{"formula": "porous organosilicate glass (SiCOH) with two methyl groups to three Si (modelled as Si27C18O45H54)", "case": "reaction Si-CH3 + HBr → Si-Br + CH4 of one molecule with one Si-CH3 bond, at one 1.84 Å bond picked as typical, with the attacked Si bonded to 3 O and 1 C, and the leaving C to 3 H and 1 Si at angles of 110°, 111° and 112° to the bond", "xc": "r2SCAN+rVV10", "remark": "this method missed its lab check on reaction energies; the glass is a bond-switching model", "Gibbs free energy of reaction at 25 °C with the byproduct released to the gas phase and each gas at 1 bar [eV]": -0.91, "Gibbs free energy of reaction at 400 °C with the byproduct released to the gas phase and each gas at 1 bar [eV]": -0.87, "Gibbs free energy of reaction at 900 °C with the byproduct released to the gas phase and each gas at 1 bar [eV]": -0.78}
{"formula": "amorphous Zr2Al2O7", "case": "reaction Zr-O + HBr → Zr-Br + H-O of one molecule with one Zr-O bond, at one 2.03 Å bond picked for a low transition state, with the attacked Zr bonded to 7 O, and the leaving O to 1 Al and 2 Zr at angles of 104° and 129° to the bond", "xc": "r2SCAN+rVV10", "remark": "this method missed its lab check on reaction energies; a learned potential made the glass; other bonds change too; the search is unsure in glasses with a metal; the molecule falls apart with no barrier; the attacked bond doesn't fully break", "Δ_rG at 25 °C and gas partial pressures of 1 bar each [eV]": 1.03, "Δ_rG at 400 °C and gas partial pressures of 1 bar each [eV]": 1.67, "Δ_rG at 900 °C and gas partial pressures of 1 bar each [eV]": 2.52}
{"formula": "Nb2O5 (amorphous)", "case": "reaction Nb-O + HBr → Nb-Br + H-O of one molecule with one Nb-O bond, scission of a representative 2.01 Å bond, with 5 O around the attacked niobium and 2 Nb subtending 141° at the leaving oxygen", "xc": "r2SCAN+rVV10", "remark": "this method missed its lab check on reaction energies; a learned potential made the glass; other bonds change too; the search is unsure in glasses with a metal; the molecule splits at another bond first; the attacked bond doesn't fully break", "Δ_rG at 25 °C and gas partial pressures of 1 bar each [eV]": 0.43, "Δ_rG at 400 °C and gas partial pressures of 1 bar each [eV]": 1.01, "Δ_rG at 900 °C and gas partial pressures of 1 bar each [eV]": 1.74}
{"formula": "Al3O3N (amorphous)", "case": "reaction Al-O + NH3 → Al-NH2 + H-O of one molecule with one Al-O bond, O bound to 3 Al is displaced from Al with 3 O and 1 N ligands, at a single representative 1.77 Å bond forming Al–O–Al angles of 112° and 114°", "xc": "r2SCAN+rVV10", "remark": "this method missed its lab check on reaction energies; a learned potential made the glass; other bonds change too; the search is unsure in glasses with a metal; the attacked bond doesn't fully break", "Δ_rG at 25 °C and gas partial pressures of 1 bar each [eV]": 2.77, "Δ_rG at 400 °C and gas partial pressures of 1 bar each [eV]": 3.43, "Δ_rG at 900 °C and gas partial pressures of 1 bar each [eV]": 4.27}
{"formula": "non-crystalline sp² BN", "case": "reaction B-N + HCl → B-Cl + H-N of one molecule with one B-N bond, representative scissile bond of 1.47 Å, attacked B center 3-fold coordinated by N, departing N 3-fold by B, angled 110° and 122° from that bond", "xc": "r2SCAN+rVV10", "remark": "this method missed its lab check on reaction energies; the glass is a bond-switching model; the molecule splits at another bond first", "Δ_rG at 25 °C and gas partial pressures of 1 bar each [eV]": 0.43, "Δ_rG at 400 °C and gas partial pressures of 1 bar each [eV]": 1.00, "Δ_rG at 900 °C and gas partial pressures of 1 bar each [eV]": 1.72}
{"formula": "amorphous ZnSnO3", "case": "reaction Sn-O + H2O → Sn-OH + H-O of one molecule with one Sn-O bond, at one 2.29 Å bond picked for a low product, with the attacked Sn bonded to 6 O, and the leaving O to 2 Zn and 2 Sn at angles of 97°, 102° and 133° to the bond", "xc": "r2SCAN+rVV10", "remark": "this method missed its lab check on reaction energies; a learned potential made the glass; other bonds change too; the search is unsure in glasses with a metal; the attacked bond doesn't fully break", "Δ_rG at 25 °C and gas partial pressures of 1 bar each [eV]": 0.12, "Δ_rG at 400 °C and gas partial pressures of 1 bar each [eV]": 0.79, "Δ_rG at 900 °C and gas partial pressures of 1 bar each [eV]": 1.64}
{"formula": "ZrSiO4 (amorphous)", "case": "reaction Zr-O + NH3 → Zr-NH2 + H-O of one molecule with one Zr-O bond, at one representative 2.24 Å Zr–O bond, attacked Zr coordinated by 6 O, leaving O by 1 Si and 2 Zr at 106° and 129° to that bond", "xc": "r2SCAN+rVV10", "remark": "this method missed its lab check on reaction energies; a learned potential made the glass; other bonds change too; the search is unsure in glasses with a metal; the attacked bond doesn't fully break", "Δ_rG at 25 °C and gas partial pressures of 1 bar each [eV]": 1.70, "Δ_rG at 400 °C and gas partial pressures of 1 bar each [eV]": 2.36, "Δ_rG at 900 °C and gas partial pressures of 1 bar each [eV]": 3.19}
{"formula": "borophosphosilicate glass (Si28B6P4O75, B:P:Si = 3:2:14)", "case": "reaction P-O + HBr → P-Br + H-O of one molecule with one P-O bond, at a 1.58 Å scissile bond chosen as representative, where the attacked phosphorus has 4 O ligands and the leaving oxygen binds 1 B and 1 P at 140° to the bond", "xc": "r2SCAN+rVV10", "remark": "this method missed its lab check on reaction energies; the glass is a bond-switching model; other bonds change too", "Δ_rG at 25 °C and gas partial pressures of 1 bar each [eV]": 1.12, "Δ_rG at 400 °C and gas partial pressures of 1 bar each [eV]": 1.68, "Δ_rG at 900 °C and gas partial pressures of 1 bar each [eV]": 2.40}
{"formula": "Hf2Si2O5N2 (amorphous)", "case": "reaction Si-N + HBr → Si-Br + H-N of one molecule with one Si-N bond, at one Si–N bond (1.78 Å) chosen for its low-lying transition state, where the attacked Si has 2 O and 2 N neighbors and the leaving N has 1 Si and 3 Hf, at 98°, 112° and 136° to the bond", "xc": "r2SCAN+rVV10", "remark": "this method missed its lab check on reaction energies; a learned potential made the glass; other bonds change too; the search is unsure in glasses with a metal", "Δ_rG at 25 °C and gas partial pressures of 1 bar each [eV]": 0.77, "Δ_rG at 400 °C and gas partial pressures of 1 bar each [eV]": 1.38, "Δ_rG at 900 °C and gas partial pressures of 1 bar each [eV]": 2.16}
{"formula": "borosilicate glass (BSG) with 4 B atoms per 15 Si atoms (Si30B8O72 cell)", "case": "reaction B-O + HCl → B-Cl + H-O of one molecule with one B-O bond, one typical site, d(B–O) = 1.36 Å, ∠B–O–Si = 143°, attacked B coordination 3 O, leaving O coordination 1 B + 1 Si", "xc": "r2SCAN+rVV10", "remark": "this method missed its lab check on reaction energies; the glass is a bond-switching model", "Δ_rG at 25 °C and gas partial pressures of 1 bar each [eV]": 1.15, "Δ_rG at 400 °C and gas partial pressures of 1 bar each [eV]": 1.70, "Δ_rG at 900 °C and gas partial pressures of 1 bar each [eV]": 2.40}
{"formula": "Si2N2O (amorphous)", "case": "reaction Si-N + CH3OH → Si-OCH3 + H-N of one molecule with one Si-N bond, N bound to 3 Si is displaced from Si with 1 O and 3 N ligands, at a single representative 1.75 Å bond forming Si–N–Si angles of 87° and 134°", "xc": "r2SCAN+rVV10", "remark": "this method missed its lab check on reaction energies; a learned potential made the glass; other bonds change too; the attacked bond doesn't fully break", "Δ_rG at 25 °C and gas partial pressures of 1 bar each [eV]": 2.47, "Δ_rG at 400 °C and gas partial pressures of 1 bar each [eV]": 3.24, "Δ_rG at 900 °C and gas partial pressures of 1 bar each [eV]": 4.22}